Calculated properties

With r2SCAN, we obtain for Pt2PdRu (P4/mmm) a colour parameter L* of 90, a colour parameter a* of 0.00, a CIELAB yellow-blue coordinate b* of 2 and a metric chroma C*_ab of 2.